Calculated properties

r2SCAN predicts that Ca3AgCs4F12 (Im-3m) has a distance to the next valence band of its spin of 0.36 eV.
r2SCAN+rVV10 predicts that PbSnCl6 (R-3) has an energy above hull of 11 meV/atom, a cohesive energy of 3.08 eV/atom, a density of 4.11 g/cm³ and a formation energy with spin-orbit coupling of -1.234 eV/atom.
r2SCAN+rVV10 gives Bi2MoS (C2/m) a volume of 25 Å³/atom.
r2SCAN predicts that Sr8Ga2Ge (C2/m) has a mean Bader basin volume (Sr) of 28.0 Å³, a mean Bader basin volume (Ga) of 64.0 Å³ and a mean Bader basin volume (Ge) of 64.8 Å³.
r2SCAN gives YLaSeS (R3m) an elastic constant (C11) of 132 GPa, an elastic constant (C12) of 41.8 GPa, an elastic constant (C13) of 68.1 GPa, an elastic constant (C33) of 116 GPa, an elastic constant (C44) of 64.8 GPa and an elastic constant (C14) of 29.0 GPa.
r2SCAN predicts that VNb2Ge2 (P4/mbm) has a nearest neighbours (Ge–Ge) of 2.54 Å, a nearest neighbours (Nb–Ge) of 2.58 Å and a nearest neighbours (V–Ge) of 2.59 Å.
r2SCAN+U gives SrMn2P2O8 (R-3) an electron density of states mass of 0.47 m_e, an effective density of conduction states at 300 K of 8.1e+18 per cm³, a distance to the next conduction band of its spin of 0.34 eV, a hole mass of 9.8 m_e, a hole density of states mass of 22 m_e and an effective density of valence states at 300 K of 2.5e+21 per cm³.
r2SCAN+rVV10 predicts that Y6IrBi2 (P-62m) has a net spin moment (with spin-orbit coupling) of 3.27 μB per formula unit.
r2SCAN predicts that V4ZnInC2 (P-6m2) has a wavelength (dip in reflectance) of 670 nm and a reflectance (dip in reflectance) of 51 %.
r2SCAN+U+rVV10 predicts that Fe2KCsBr8 (P-1) has an electron density of states mass of 16 m_e, an effective density of conduction states at 300 K of 1.6e+21 per cm³, a distance to the next conduction band of its spin of 0.00 eV, a hole mass of 4.0 m_e, a hole density of states mass of 4.2 m_e and an effective density of valence states at 300 K of 2.2e+20 per cm³.
r2SCAN predicts that Au2La6N (P21/c) has a nearest neighbours (La–N) of 2.56 Å and a nearest neighbours (La–Au) of 3.07 Å.
r2SCAN+rVV10 predicts that Be2BiCsCl8 (R-3) has a nearest neighbours (Be–Cl) of 1.93 Å, a nearest neighbours (Bi–Cl) of 2.73 Å and a nearest neighbours (Cs–Cl) of 3.60 Å.
r2SCAN gives SrLaRh2O6 (Pmn21) a nearest neighbours (Rh–O) of 2.02 Å, a nearest neighbours (La–O) of 2.38 Å and a nearest neighbours (Sr–O) of 2.42 Å.
r2SCAN+U shifted to the HSE06 gap predicts that RuSnCrO6 (P42nm) has a refractive index at long wavelengths of 2.73, an electronic permittivity of 7.44, a refractive index at 589 nm of 2.97, a birefringence at long wavelengths of 0.157, a birefringence at 589 nm of 0.804 and an onset of direct absorption at 1 per μm of 1.28 eV.
r2SCAN gives BiLuO3 (R3c) a calculated least direct gap slope with log volume of 2.01 eV and a hydrostatic bulk modulus of 56.3 GPa.
r2SCAN predicts that GaZnRh (Pmmm) has a width of hyperbolic range of 0.00 eV and a mean interband ε2 from 800 to 2500 nm of 6.9.
r2SCAN+SOC gives NaOH (P21/m) a valence spin splitting of 0.00 meV, a valence spin splitting coefficient α of 0.00 eV Å, a conduction spin splitting of 0.00 meV and a conduction spin splitting coefficient α of 0.00 eV Å.
r2SCAN gives Ni3YSi3 (I4/mmm) an energy of formation of -0.8 eV/atom.
r2SCAN predicts that SrCu6Sn2 (P4/mmm) has a field gradient Vzz (Sr) of 0.60 ×10²¹ V/m², a field gradient's asymmetry (Sr) of 0.00, a quadrupole coupling size (Sr) of 4.40 MHz, a highest NQR line (Sr) of 0.734 MHz, a field gradient Vzz (Sn) of 10.7 ×10²¹ V/m² and a field gradient's asymmetry (Sn) of 0.00.
r2SCAN+rVV10 predicts that OsC3O3I2 (C2/m) has a hole mass (at 6° from a) of 3.2 m_e, a hole mass (along b) of 10 m_e and a hole mass (at 6° from the normal to the ab plane) of 19 m_e.
r2SCAN predicts that Sn2RhNiCa2 (Pmc21) has a states at the Fermi level per eV per atom of its element (Ca 3d) of 0.30, a states at the Fermi level per eV per atom of its element (Ni 3d) of 0.49, a states at the Fermi level per eV per atom of its element (Rh 4d) of 0.50, a states at the Fermi level per eV per atom of its element (Sn 5s) of 0.030 and a states at the Fermi level per eV per atom of its element (Sn 5p) of 0.51.
r2SCAN predicts that MoY3C3 (Cmcm) has an elastic constant (C11) of 229 GPa, an elastic constant (C12) of 105 GPa, an elastic constant (C13) of 64.8 GPa, an elastic constant (C22) of 182 GPa, an elastic constant (C23) of 51.5 GPa and an elastic constant (C33) of 254 GPa.
r2SCAN+rVV10 predicts that Ta2Ba3S7 (Cmmm) has a colour CIELAB (L*) of 56, a colour CIELAB (a*) of 1, a colour CIELAB (b*) of -9 and a colour CIELAB (C*) of 10.
r2SCAN predicts that Ta6CrRu5 (Cmmm) has a nearest neighbours (Ta–Cr) of 2.66 Å and a nearest neighbours (Ta–Ru) of 2.69 Å.